r2SCAN gives Mg3CdO2S2 (space group C2) a D_calc of 3.386 g/cm³, a mean distance to the closest neighbouring atom of 2.134 angstrom, a lattice constant a of 11.14 angstrom, a lattice parameter b of 5.216 angstrom, a unit-cell parameter c of 5.313 angstrom and a β (conventional cell) of 116.6 degrees.

r2SCAN predicts that LuHfPd2 (space group Pm) has a D_calc of 12.08 g/cm³, a mean distance to the closest neighbouring atom of 2.764 angstrom, an average distance between Lu and its 7 nearest neighbours of 2.863 angstrom and an average distance between Hf and its 7 nearest neighbours of 2.852 angstrom.

HSE06 gives magnesium peroxide (space group Immm) a D_calc of 3.295 g/cm³, a mean distance to the closest neighbouring atom of 1.676 angstrom, a lattice constant a of 3.441 angstrom, a lattice parameter b of 3.864 angstrom, a unit-cell parameter c of 4.269 angstrom and a mean bond length between the Mg site and its 8 nearest neighbours of 2.177 angstrom. In experiments on MgO2 (Pa-3), the density is 3.3 g/cm³.

r2SCAN+rVV10 gives LiSnAs (space group P3m1) a D_calc of 4.665 g/cm³, a lattice constant a of 3.936 angstrom, a unit-cell parameter c of 5.321 angstrom and a mean bond length between the As site and its 6 nearest neighbours of 2.690 angstrom.

r2SCAN gives InTa3B8 (space group P6/mmm) a D_calc of 9.749 g/cm³, a mean distance to the closest neighbouring atom of 2.040 angstrom, a lattice constant a of 3.069 angstrom, a unit-cell parameter c of 15.54 angstrom and a mean bond length between the In site and its 12 nearest neighbours of 3.199 angstrom.

r2SCAN gives Mg4Te3O (space group P-43m) a D_calc of 3.912 g/cm³, a mean distance to the closest neighbouring atom of 2.344 angstrom, a lattice constant a of 5.949 angstrom and an average Mg-site bond length (first coordination sphere) of 2.082 angstrom.

r2SCAN gives Pt3Al (space group Pm-3m) (-2.4% biaxial strain in the (001) plane) a D_calc of 17.70 g/cm³, a mean distance to the closest neighbouring atom of 2.684 angstrom, a shortest Pt–neighbor distance in the first coordination shell of 2.684 angstrom, a distance from platinum to the furthest atom in its first coordination sphere of 2.752 angstrom and an ε_⊥ (normal to the (001) plane) of 2.507 %. In experiments on unstrained Pt3Al (phase not stated), the density is 17.453 g/cm³ (X-ray).

r2SCAN predicts that RbGaBrCl2 (space group P1) has a D_calc of 2.990 g/cm³, a mean distance to the closest neighbouring atom of 2.505 angstrom, a lattice constant a of 7.107 angstrom, a lattice parameter b of 7.228 angstrom, a unit-cell parameter c of 8.250 angstrom and an avg. NN distance (Cl) of 2.244 angstrom.

r2SCAN predicts that BaAs2 (space group C2/c) has a D_calc of 5.494 g/cm³, a mean distance to the closest neighbouring atom of 2.818 angstrom, a lattice constant a of 7.965 angstrom, a lattice parameter b of 4.660 angstrom, a unit-cell parameter c of 9.354 angstrom and a β (conventional cell) of 90.44 degrees.

r2SCAN predicts that KTaO3 (space group Pm-3m) (+2.4% uniaxial strain along [001]) has a D_calc of 6.890 g/cm³, a mean distance to the closest neighbouring atom of 2.164 angstrom, a shortest Ta–neighbor distance in the first coordination shell of 1.988 angstrom, a distance from tantalum to the furthest atom in its first coordination sphere of 2.043 angstrom and a mean strain normal to the load axis of -0.350 %. Experiment gives unstrained KTaO3 (cubic perovskite, Pm-3m) a density of 7.022 g/cm³ (calculated from crystal structure).

r2SCAN gives FeMnO3 (space group R-3) a D_calc of 5.367 g/cm³, a mean distance to the closest neighbouring atom of 1.932 angstrom, a lattice constant a of 4.979 angstrom, a unit-cell parameter c of 13.73 angstrom and a mean bond length between the Fe site and its 6 nearest neighbours of 2.065 angstrom. In experiments on FeMnO3 (bixbyite, Ia-3), the density is 5.032 g/cm³ (X-ray).

r2SCAN gives LiCa2La3Co3Cu3 (space group C2) a D_calc of 5.571 g/cm³, a mean distance to the closest neighbouring atom of 2.614 angstrom, a lattice constant a of 8.629 angstrom, a lattice parameter b of 11.36 angstrom, a unit-cell parameter c of 5.542 angstrom and a β (conventional cell) of 107.0 degrees.

r2SCAN gives Lu2C3N6 (space group C2/m) a D_calc of 5.867 g/cm³, a mean distance to the closest neighbouring atom of 1.417 angstrom, a lattice constant a of 14.06 angstrom, a lattice parameter b of 3.677 angstrom, a unit-cell parameter c of 5.173 angstrom and a β (conventional cell) of 95.77 degrees.

r2SCAN gives Ti2WNi (space group P4/mmm) a D_calc of 9.560 g/cm³, a mean distance to the closest neighbouring atom of 2.665 angstrom, a lattice constant a of 3.115 angstrom, a unit-cell parameter c of 6.056 angstrom and a mean bond length between the Ni site and its 14 nearest neighbours of 2.841 angstrom.

r2SCAN predicts that ordered TaSi0.5Ge0.5 (space group Amm2) has a D_calc of 12.15 g/cm³, a mean distance to the closest neighbouring atom of 2.528 angstrom, a lattice constant a of 3.905 angstrom, a lattice parameter b of 3.476 angstrom, a unit-cell parameter c of 9.317 angstrom and a mean bond length between the Ta site and its 7 nearest neighbours of 2.670 angstrom.

r2SCAN predicts that ordered Ga0.2Al0.8P (space group I-4) has a D_calc of 2.693 g/cm³, a mean distance to the closest neighbouring atom of 2.370 angstrom, a lattice constant a of 8.655 angstrom, a unit-cell parameter c of 5.474 angstrom and a mean bond length between the P site and its 4 nearest neighbours of 2.370 angstrom.

r2SCAN predicts that Y5RuAl4 (space group P4/mmm) has a D_calc of 4.801 g/cm³, a mean distance to the closest neighbouring atom of 3.072 angstrom, a lattice constant a of 3.551 angstrom, a unit-cell parameter c of 17.92 angstrom and an average Y-site bond length (first coordination sphere) of 3.185 angstrom.

r2SCAN gives HfMo2N (space group Cmmm) a D_calc of 10.99 g/cm³, a mean distance to the closest neighbouring atom of 2.143 angstrom, a lattice constant a of 4.498 angstrom, a lattice parameter b of 8.276 angstrom, a unit-cell parameter c of 3.121 angstrom and a mean bond length between the Mo site and its 2 nearest neighbours of 2.108 angstrom.

r2SCAN predicts that Cd6PbTe7 (space group R3m) has a D_calc of 5.717 g/cm³, a mean distance to the closest neighbouring atom of 2.859 angstrom, a lattice constant a of 4.650 angstrom, a unit-cell parameter c of 82.58 angstrom and a mean bond length between the Pb site and its 4 nearest neighbours of 3.144 angstrom.

r2SCAN gives ordered GaP0.2As0.8 (space group I-4m2) a D_calc of 5.076 g/cm³, a mean distance to the closest neighbouring atom of 2.429 angstrom, a lattice constant a of 3.979 angstrom, a unit-cell parameter c of 28.07 angstrom and a mean bond length between the Ga site and its 4 nearest neighbours of 2.435 angstrom.

PBEsol gives CaSnTe2 (space group P4/mmm) a D_calc of 5.487 g/cm³, a mean distance to the closest neighbouring atom of 3.145 angstrom, an average distance between Sn and its 6 nearest neighbours of 3.152 angstrom and an average distance between Ca and its 6 nearest neighbours of 3.152 angstrom.

r2SCAN predicts that chalcopyrite-type zinc silicon phosphide has a D_calc of 3.420 g/cm³, a mean distance to the closest neighbouring atom of 2.280 angstrom, a lattice constant a of 5.373 angstrom, a unit-cell parameter c of 10.46 angstrom and an average distance between Zn and its 4 nearest neighbours of 2.361 angstrom. In experiments on it, the density is 3.39 g/cm³ (X-ray) and a = 5.4, c = 10.441 Å (chalcopyrite, 298 K).

r2SCAN predicts that ordered Hf1.5Zr0.5N (space group Amm2) has a D_calc of 11.65 g/cm³, a mean distance to the closest neighbouring atom of 2.233 angstrom, a lattice constant a of 3.262 angstrom, a lattice parameter b of 7.531 angstrom, a unit-cell parameter c of 7.597 angstrom and a mean bond length between the Hf site and its 3 nearest neighbours of 2.234 angstrom.

r2SCAN predicts that zinc blende aluminum nitride (-2% uniaxial strain along [110]) has a D_calc of 3.300 g/cm³, a mean distance to the closest neighbouring atom of 1.881 angstrom, a shortest N–neighbor distance in the first coordination shell of 1.881 angstrom, a distance from nitrogen to the furthest atom in its first coordination sphere of 1.890 angstrom and a mean strain normal to the load axis of 0.445 %. In experiments on unstrained AlN (2H, P63mc), the density is 3.26 g/cm³.

r2SCAN gives Ga4AlN4As (space group I-4m2) a D_calc of 5.580 g/cm³, a mean distance to the closest neighbouring atom of 2.004 angstrom, a lattice constant a of 3.333 angstrom, a unit-cell parameter c of 23.40 angstrom and a mean bond length between the N site and its 4 nearest neighbours of 1.970 angstrom.

r2SCAN predicts that Nb3MoO6 (space group R3) has a D_calc of 6.919 g/cm³, a mean distance to the closest neighbouring atom of 2.092 angstrom, a lattice constant a of 4.880 angstrom, a unit-cell parameter c of 16.43 angstrom and a mean bond length between the Nb site and its 6 nearest neighbours of 2.121 angstrom.

r2SCAN gives Nb3VNi8 (space group Immm) a D_calc of 8.793 g/cm³, a mean distance to the closest neighbouring atom of 2.508 angstrom, a lattice constant a of 4.407 angstrom, a lattice parameter b of 7.760 angstrom, a unit-cell parameter c of 8.827 angstrom and an average distance between Nb and its 10 nearest neighbours of 2.574 angstrom.

r2SCAN predicts that LiSrSb (space group P-6m2) has a D_calc of 4.151 g/cm³, a mean distance to the closest neighbouring atom of 2.982 angstrom, a lattice constant a of 4.686 angstrom, a unit-cell parameter c of 4.551 angstrom and a mean bond length between the Sb site and its 3 nearest neighbours of 2.705 angstrom.

HSE06 predicts that BaMgCu2V2O8 (space group P-3) has a D_calc of 4.896 g/cm³, a mean distance to the closest neighbouring atom of 1.859 angstrom, a lattice constant a of 5.267 angstrom, a unit-cell parameter c of 7.320 angstrom and a mean bond length between the Cu site and its 4 nearest neighbours of 2.079 angstrom.

r2SCAN predicts that zinc blende cadmium selenide (+1.2% biaxial strain in the (110) plane) has a D_calc of 5.431 g/cm³, a mean distance to the closest neighbouring atom of 2.666 angstrom, a shortest Se–neighbor distance in the first coordination shell of 2.666 angstrom, a distance from selenium to the furthest atom in its first coordination sphere of 2.673 angstrom and an ε_⊥ (normal to the (110) plane) of -1.189 %. As measured, unstrained CdSe (zinc blende, F-43m) has a density of 5.66 g/cm³.

r2SCAN predicts that In4NPSb2 (space group I-4) has a D_calc of 5.831 g/cm³, a mean distance to the closest neighbouring atom of 2.409 angstrom, a lattice constant a of 6.034 angstrom, a unit-cell parameter c of 11.70 angstrom and an average distance between Sb and its 4 nearest neighbours of 2.827 angstrom.

r2SCAN gives TaRu3 (space group P63/mmc) a D_calc of 13.84 g/cm³, a mean distance to the closest neighbouring atom of 2.701 angstrom, a lattice constant a of 5.555 angstrom, a unit-cell parameter c of 4.349 angstrom and a mean bond length between the Ru site and its 12 nearest neighbours of 2.739 angstrom.